Calculated properties

Compound	Symmetry	Case	Method	Remark	Result
CdAlAsSe	#160	point defect V_{Cd}	r²SCAN+rVV10 with HSE06 band edges	further charges may be stable	number of unpaired electrons (q = -1) 1; number of unpaired electrons (q = -2) 0.00
La3AlO6	Cmc21	O vacancy, site 8b at 0.16 0.01 0.27	r²SCAN with HSE06 band edges	-	number of unpaired electrons (q = +2) 0.00; number of unpaired electrons (q = +1) 1; number of unpaired electrons (q = 0) 0.00; number of unpaired electrons (q = -1) 1; number of unpaired electrons (q = -2) 2
Ag2HgSnSe4	Pmn21	Ag on Hg's site	r²SCAN+rVV10 with HSE06 band edges	-	number of unpaired electrons (q = 0) 1; number of unpaired electrons (q = -1) 0.00
ordered Mg0.75Hg0.25S	#31	point defect S_{Hg}	r²SCAN with HSE06 band edges	-	number of unpaired electrons (q = +2) 0.00; number of unpaired electrons (q = +1) 1; number of unpaired electrons (q = 0) 0.00; number of unpaired electrons (q = -1) 1; number of unpaired electrons (q = -2) 0.00
AgMg2InSe4	#121	point defect V_{Ag}	r²SCAN+rVV10 with HSE06 band edges	further charges may be stable	number of unpaired electrons (q = 0) 1; number of unpaired electrons (q = -1) 0.00
Sr2Zr7O16	#148	point defect Zr_{i}	r²SCAN with HSE06 band edges	further charges may be stable	number of unpaired electrons (q = +4) 0.00; number of unpaired electrons (q = +3) 1; number of unpaired electrons (q = +2) 0.00; number of unpaired electrons (q = +1) 1
Na2Ta4O11	R-3c	W on Ta's site, site 6b at 0 0 0	r²SCAN with HSE06 band edges	-	number of unpaired electrons (q = +1) 0.00; number of unpaired electrons (q = 0) 1; number of unpaired electrons (q = -1) 2; number of unpaired electrons (q = -2) 3
X2 phase Y2SiO5	-	point defect O_{i}	r²SCAN with HSE06 band edges	further charges may be stable	number of unpaired electrons (q = +2) 0.00; number of unpaired electrons (q = +1) 1; number of unpaired electrons (q = 0) 0.00; number of unpaired electrons (q = -2) 0.00
2H-MoS2	P63/mmc	Fe on Mo's site	r²SCAN+rVV10 with HSE06 band edges	-	number of unpaired electrons (q = +1) 1; number of unpaired electrons (q = 0) 2; number of unpaired electrons (q = -1) 3; number of unpaired electrons (q = -2) 4
SrSnV2O8	#15	point defect Va_{Sn}	r²SCAN with HSE06 band edges	further charges may be stable	number of unpaired electrons (q = +3) 1; number of unpaired electrons (q = +2) 0.00; number of unpaired electrons (q = +1) 1; number of unpaired electrons (q = 0) 0.00; number of unpaired electrons (q = -1) 1; number of unpaired electrons (q = -2) 0.00
Sr2BiScO6	#14	point defect Eu_{Sr}	r²SCAN with HSE06 band edges	-	number of unpaired electrons (q = +1) 6; number of unpaired electrons (q = 0) 7; number of unpaired electrons (q = -2) 7; number of unpaired electrons (q = -3) 8
SrCaSn	#62	point defect B_{Sn}	r²SCAN with HSE06 band edges	-	number of unpaired electrons (q = 0) 1; number of unpaired electrons (q = -1) 0.00